RPBE//r2SCAN+rVV10 gives the reaction N-H* + SiH3Me → N-SiH2Me* + H2 (first ligand exchange) on β-Si3N4(0001) with 6.0 NH2 and 6.0 NH per nm² (1.50 nm² cell) (remark: r2SCAN+rVV10 missed its lab check on barriers) a barrier height ΔE‡ referenced to the adsorbed reactant state of 1.72 eV, a transition-state energy relative to the separated reactants of 1.85 eV, a reverse activation energy relative to the adsorbed products of 2.02 eV and an effective barrier with desorption included (largest climb from any state to a later one along the reaction path) of 1.85 eV. rev-vdW-DF2//r2SCAN+rVV10 predicts that the reaction Br* + H* → HBr(g) (recombinative desorption) at an adatom and the nearest rest atom (Ge-Br and Ge-H) on otherwise clean Si(111)-2×2 with adatoms (periodic cell with a 1.54 nm² cross section) (remark: r2SCAN+rVV10 missed its lab check on barriers; no saddle was found) has an activation energy of 1.58 eV. HSE06-D3(BJ)//r2SCAN+rVV10 with a CCSD(T) cluster correction gives the etch step (*Si)SiF3 + Cl(g) → *Si• + SiClF3(g) (Cl• breaking the last Si-Si back bond; once the site has reacted with 2 F2) on Si(111), with one F on each top Si atom (1.15 nm² cell) (remark: this method missed its lab check on barriers; an adsorbed atom starts beneath the surface; its electronic state is in doubt; semilocal DFT tends to lower or remove radicals' barriers) an intrinsic barrier from the adsorbed state of 0.43 eV. RPBE//r2SCAN+rVV10 gives the etch step (*O)2SiCl2 + Cl2(g) → (*O)SiCl3 + *OCl (Cl2 breaking the Si-O back bond; once the site has reacted with 1 HCl) on α-cristobalite SiO2(101) surface with 4.9 single silanols/nm² (periodic slab with a lateral area of 1.63 nm²) (remark: r2SCAN+rVV10 missed its lab check on barriers; a lower path may exist) a ΔE‡ relative to the adsorbed reactants of 2.70 eV, a transition-state energy relative to the separated reactants of 2.82 eV, a back-reaction barrier of 1.05 eV and an overall energy barrier (largest rise from any state to a later one) of 2.82 eV.